First-principles data

crystal  space group  system  functional  result
CsRbSn₂O₃  R3̄m  at 6 GPa  DD-r2SCANH  theoretical energy band gap 1.79 eV
CuGaSn₂O₆  R3  -  SevenNet-l3i5 (machine-learned potential)  average volume per atom 11.8 A^3/atom
orthorhombic CsPbBr3  Pnma  -2.4% uniaxial strain along [100]  r2SCAN  lowest optical phonon frequency at Γ (imaginary shown as negative) 19.63 cm-1; mean clamped-ion dielectric constant 3.665; orientationally averaged refractive index in the long-wavelength limit 1.914
SrPb₅Te₆  C2/m  -  B1WC  average volume per atom 33.8 A^3/atom
WPd₂  Immm  +3% biaxial strain in the (001) plane  optB88-vdW  lowest optical phonon frequency at Γ (imaginary shown as negative) 92.37 cm-1
PbZnSSe  P6₃mc  -  PBEsol  heat of formation -0.47 eV atom⁻¹
AlIn₃Se₈  Cm  -  rVV10  highest Gamma-point phonon wavenumber of the calculated cell 287.5 cm-1
Y₂Sc₂Sn₂N  I4/mmm  -  r2SCAN  ρph(300 K) in the ab plane 84.09 μΩ·cm; c-axis ρe-ph at 300 K 133.5 μΩ·cm; total EPC strength λ 0.386; electronic mean free path ℓ at 300 K 2.663 nm